Simulation summary

Task: estimate the r2SCAN+D3(BJ) result for NbSeS (R-3m).
Answer: D(E) averaged from about 0.2 eV below to about 0.2 eV above E_F 0.620 states/eV per atom